DFT results

Task: estimate the B2GP-PLYP-D3(BJ)//ωB97X-D3(BJ) result for the gas-phase dissociative ionization e⁻ + AlMe2F → AlMe2⁺ + F + 2 e⁻ (remark: not checked against measurements).
Answer: thermochemical threshold energy at 0 K 12.99 eV

Q: What does B2GP-PLYP-D3(BJ)//ωB97X-D3(BJ) give for the dissociation of an isolated FeOCl2 molecule into FeCl2 and O⁻ upon capture of a free electron (remark: not checked against measurements; spin-contaminated)?
A: The thermochemical threshold energy at 0 K is -0.08 eV.

Q: What does B2GP-PLYP-D3(BJ)//ωB97X-D3(BJ) give for the gas-phase electron-impact dissociative ionization e + Mo(OH)3 → Mo(OH)2⁺ + OH + 2e (remark: not checked against measurements)?
A: The thermochemical threshold energy at 0 K is 11.43 eV.

Q: What does r2SCAN-D4//ωB97X-D3(BJ) give for dissociative electron attachment to gas-phase RhH(PF3)2 producing RhH(PF3)⁻ and PF3 (remark: not checked against measurements)?
A: The thermochemical threshold energy at 0 K is 0.27 eV.

Q: What does PBE0-D3(BJ)//ωB97X-D3(BJ) give for the gas-phase ion-pair formation e⁻ + InMe(NMe2) → InMe⁺ + NMe2⁻ + e⁻ (remark: not checked against measurements)?
A: The thermochemical threshold energy at 0 K is 7.91 eV.

Task: estimate the CCSD(T)//ωB97X-D3(BJ) result for the dipolar dissociation (DD) channel e⁻ + ZnH(SH) → [SH]⁻ + [ZnH]⁺ + e⁻ (gas phase) (remark: not checked against measurements).
Answer: thermochemical threshold energy at 0 K 9.31 eV

Task: estimate the ωB97M-V//ωB97X-D3(BJ) result for electron-impact ion-pair formation from gas-phase HfCl3(NCO) giving HfCl2(NCO)⁺ and Cl⁻ (remark: not checked against measurements).
Answer: thermochemical threshold energy at 0 K 9.24 eV

Task: estimate the B2GP-PLYP-D3(BJ)//ωB97X-D3(BJ) result for the gas-phase electron-impact dissociative ionization e + Ru(CO)2(NH3) → Ru(CO)2⁺ + NH3 + 2e (remark: not checked against measurements).
Answer: thermochemical threshold energy at 0 K 9.37 eV

Q: What does r2SCAN-D4//ωB97X-D3(BJ) give for dissociative electron capture by gaseous SiHClBr to give SiHCl⁻ and atomic bromine (remark: not checked against measurements)?
A: The thermochemical threshold energy at 0 K is 1.65 eV.

Q: What does B2GP-PLYP-D3(BJ)//ωB97X-D3(BJ) give for dissociative electron attachment to gas-phase VO(NH2) forming NH2⁻ and VO (remark: not checked against measurements)?
A: The thermochemical threshold energy at 0 K is 2.65 eV.

Task: estimate the B2GP-PLYP-D3(BJ)//ωB97X-D3(BJ) result for the gas-phase dissociative electron attachment e⁻ + Ru(PhEt)(cod) → Ru(PhEt)⁻ + cod (PhEt: ethylbenzene, cod: 1,5-cyclooctadiene) (remark: not checked against measurements).
Answer: thermochemical threshold energy at 0 K 3.76 eV

Q: What does B2GP-PLYP-D3(BJ)//ωB97X-D3(BJ) give for the gas-phase electron-impact dissociative ionization e + HfCl(OH)3 → HfCl(OH)2⁺ + OH + 2e (remark: not checked against measurements)?
A: The thermochemical threshold energy at 0 K is 12.60 eV.

Task: estimate the r2SCAN-D4//ωB97X-D3(BJ) result for the gas-phase ion-pair formation e⁻ + SeMe(vinyl) → Se(vinyl)⁻ + CH3⁺ + e⁻ (remark: not checked against measurements).
Answer: thermochemical threshold energy at 0 K 10.53 eV

Q: What does r2SCAN-D4//ωB97X-D3(BJ) give for the dissociation of an isolated SiBrI2 molecule into SiI2 and Br⁻ upon capture of a free electron (remark: not checked against measurements)?
A: The thermochemical threshold energy at 0 K is -0.77 eV.

Task: estimate the ωB97M-V//ωB97X-D3(BJ) result for the dissociation of an isolated SbCl2Br molecule into SbClBr and Cl⁻ upon capture of a free electron (remark: not checked against measurements).
Answer: thermochemical threshold energy at 0 K -0.28 eV

Q: What does CCSD(T)//ωB97X-D3(BJ) give for dissociative electron capture by gaseous TeBr3 to give TeBr2⁻ and atomic bromine (remark: not checked against measurements)?
A: The thermochemical threshold energy at 0 K is -1.70 eV.